Simulation summary

According to LDA (VWN), Ni$_2$PdSi$_4$Ti in No. 6 has a D(E) averaged from about 0.4 eV below to about 0.4 eV above E$_F$ of 0.551 states/eV per atom.

At the r2SCAN+D3(BJ) level, MoS$_4$Ti in No. 187 shows a D(E) averaged from about 0.4 eV below to about 0.4 eV above E$_F$ of 0.172 states/eV per atom.